First-principles data

We ran B3LYP-D4/C-PCM on the intermediate in the aqueous cleavage of the Ti-N bond of Ti(OOH)(OH)2-NHTi(OH)3 (a cluster model of titanium nitride in peroxide) by H3PO4 (3 further explicit waters, etchant at 1 mol/L, a path on which the metal first binds the new group; at this point: with the bond whole and a new group other than water on the metal) and found that its Ti–N(leaving group) distance is 2.067 Å.
We ran B3LYP-D4/C-PCM on the second transition state in the aqueous cleavage of the Ti-N bond of TiF3-NH2 (a cluster model of the oxidised surface of a nitride of Ti) by HF2⁻ (3 further explicit waters, etchant at 1 mol/L, a path on which the metal first binds the new group; at this point: Ti-N breaks) and found that its Ti–N(leaving group) distance is 2.949 Å and its magnitude of the imaginary vibrational frequency is 129 cm⁻¹.
We ran ωB97X-D3(BJ) on an intermediate of the gas-phase silylation Ti(N(CH3)2)4 + SiH2Cl2 → Ti(N(CH3)2)3(SiHCl2) + HN(CH3)2 (singlet spin state, no reacting bonds other than Ti–N (old) and H–N (new)) and found that its interatomic distance R(Ti-N) for the bond cleaved during the reaction is 2.12 Å, its Mayer bond index of the Ti-N bond that the reaction cleaves is 0.54, its interatomic distance R(H-Si) for the bond cleaved during the reaction is 2.22 Å, its Mayer bond index of the H-Si bond that the reaction cleaves is 0.53, its titanium–silicon distance for the bond that the reaction forms is 4.29 Å and its Mayer bond order of the Ti–Si bond formed in the reaction is 0.03.
We ran ωB97X-D3(BJ) on the gas-phase ligand exchange Ti(N(CH3)2)3Cp + AlCl3 → Ti(N(CH3)2)2CpCl + Al(N(CH3)2)Cl2 and found that its first reactant's reacting Ti–N bond length is 1.91 Å, its Mayer bond order in reactant 1 of the Ti–N bond involved in the reaction is 1.00, its first reactant's Hirshfeld charge on titanium is 0.44 e, its separation between the Al and Cl atoms of the second reactant's reacting bond is 2.07 Å, its BO_Mayer(Al–Cl) of the reacting bond in reactant 2 is 1.27 and its Hirshfeld partial charge on the Al atom of the second reactant is 0.54 e.
We ran ωB97X-D3(BJ) on the reactant complex of the gas-phase protolysis Ti(N(CH3)2)4 + CH3CH(CH3)OH → Ti(CH3CH(CH3)O)(N(CH3)2)3 + HN(CH3)2 (total electron spin 0) and found that its interatomic distance R(Ti-N) for the bond cleaved during the reaction is 1.92 Å, its Mayer bond index of the Ti-N bond that the reaction cleaves is 0.83, its interatomic distance R(H-O) for the bond cleaved during the reaction is 0.98 Å, its Mayer bond index of the H-O bond that the reaction cleaves is 0.92, its titanium–oxygen distance for the bond that the reaction forms is 3.88 Å and its Mayer bond order of the Ti–O bond formed in the reaction is 0.00.
We ran B3LYP-D4/C-PCM on the intermediate in the aqueous cleavage of the Ti-N bond of Ti(OH)3-NHTi(OH)3 (a cluster model of the oxidised surface of a nitride of Ti) by Cl⁻ (3 further explicit waters, etchant at 1 mol/L, a path on which the metal first binds the new group; at this point: with the bond whole and a new group other than water on the metal) and found that its Ti–N(leaving group) distance is 2.117 Å, its titanium–chlorine distance in the new bond is 2.444 Å and its angle between the newly bound group and the leaving group at the reaction center is 142 deg.